Simulation summary

| Crystal | Space group | Functional | Result |
|---|---|---|---|
| ZnCo<sub>2</sub>Cr | P4/mmm, No. 123 | r2SCAN | average Bader volume per Cr atom 10.1 Å^3; average Bader volume per Co atom 12.3 Å^3; average Bader volume per Zn atom 11.7 Å^3 |
| Ca2P2O7 | C2/m | r2SCAN | average Bader volume per Ca atom 12.3 Å^3; average Bader volume per P atom 2.8 Å^3; average Bader volume per O atom 16.2 Å^3 |
| rubidium pentafluoroantimonate(III) (Rb<sub>2</sub>SbF<sub>5</sub>) | Cmcm, No. 63 | r2SCAN | average Bader volume per Rb atom 25.2 Å^3; average Bader volume per Sb atom 19.3 Å^3; average Bader volume per F atom 15.9 Å^3 |
| GaCoHf<sub>4</sub> | I422, No. 97 | r2SCAN | average Bader volume per Hf atom 18.3 Å^3; average Bader volume per Co atom 18.8 Å^3; average Bader volume per Ga atom 20.3 Å^3 |